dissociation of adsorbed Al(CH3)ClI into adsorbed Al(CH3)I and an adsorbed Cl atom on Al-terminated γ-TiAl(110) | rev-vdW-DF2 | TS Al···Cl distance (bond cleavage) 3.28 Å | absolute value of the transition-state imaginary frequency, frozen slab 59 cm⁻¹ | net Bader charge of the adsorbate at the transition state -1.31 e | ΔZPE‡ (forward) -0.01 eV